Calculated properties

When substitutional N on an O site near the amorphous SiO₂/amorphous InGaZnO₄ interface (site with 1 Ga, 1 In and 1 Zn neighbors in amorphous InGaZnO₄, 2.5 Å away from interface 1) is calculated with TASK (remark: one site in one model; the glass itself may hold the carrier; includes a wider rearrangement of the stack; not converged with the cell's size; an unsure charge correction; its depth differs with its charge; the same calculation in HSE06 missed its lab check), the (+5/+2) charge transition level above the VBM of amorphous InGaZnO₄ is 0.69 eV.
When iron on the gallium site with added hydrogen near the interface of a-HfO₂ on a-InGaZnO₄ (distance from interface 1 into the amorphous InGaZnO₄: 2.9 Å) is calculated with HISS (remark: one site in one model; the glass itself may hold the carrier; not checked against measurements), the (+2/+1) charge transition level above the VBM of amorphous InGaZnO₄ is 0.84 eV and the (+1/0) charge transition level above the VBM of amorphous InGaZnO₄ is 3.18 eV.
When N on O's site with added F near the interface of amorphous Al2O3 on amorphous InGaZnO4 (2.5 Å into the amorphous InGaZnO4 from interface 1) is calculated with HSE06 (remark: one site in one model; a metastable level; includes a wider rearrangement of the stack; this method missed its lab check), the (+2/+1) charge transition level above the VBM of amorphous InGaZnO₄ is 1.49 eV.